Computed values

HISS predicts that missing O atom with H added, near the boundary of amorphous SiO2 on amorphous InGaZnO4 (model 2) (d_int = 3.2 Å (in a-InGaZnO4, from interface #1)) (remark: one site in one model; a nearby site is lower; a lower state of another sort isn't counted; a lower structure may be missing; the passivant doesn't stay bonded at the defect; includes a wider rearrangement of the stack; not checked against measurements) has a binding energy Eb referenced to an isolated H atom, positive for a bound state, with the defect charge unchanged at +2 of 2.92 eV.
HISS predicts that an N dangling bond (backed by two Si) with added H near the interface of Si2N2O on Si(001) (0.4 Å into the amorphous Si2N2O from interface 1) (remark: one site in one model; a lower structure may be missing; not checked against measurements) has a binding energy Eb referenced to an isolated H atom, positive for a bound state, with the defect charge unchanged at +1 of 1.92 eV, an Eb vs. free H atom (EF = EV of Si, positive if bound) of 2.37 eV and a H binding energy with respect to the isolated atom, Fermi energy at the centre of the Si band gap (positive if binding is favourable) of 3.07 eV.
r2SCAN meta-GGA gives W replacing In, plus added H, near the interface of an amorphous HfO2 layer on amorphous In3GaZn2O8 (d_int = 6.6 Å (in a-In3GaZn2O8, from interface #1)) (remark: one site in one model; not checked against measurements) an Eb(H) at EF = EV of a-In3GaZn2O8 (vs. free H atom, Eb > 0 means bound) of 4.04 eV, a binding energy Eb referenced to an isolated H atom, positive for a bound state, for the Fermi level at the middle of the amorphous In3GaZn2O8 band gap of 3.45 eV and a binding energy with respect to atomic H (positive = exothermic binding) at EF = EC of amorphous In3GaZn2O8 of 2.86 eV.
r2SCAN+rVV10 gives a dangling bond on twofold Al-coordinated O with H added near the interface between amorphous Al2O3 and a MoS2 monolayer (d_int = 1.7 Å (in a-Al2O3, from interface #1)) (remark: one site in one model; a lower structure may be missing; not checked against measurements) a binding energy (positive if bound) relative to a free H atom (Fermi level at the VBM of monolayer MoS2) of 5.30 eV, a binding energy (positive if bound) relative to a free H atom (Fermi level at mid-gap of monolayer MoS2) of 4.44 eV and a binding energy (positive if bound) relative to a free H atom (Fermi level at the CBM of monolayer MoS2) of 3.57 eV.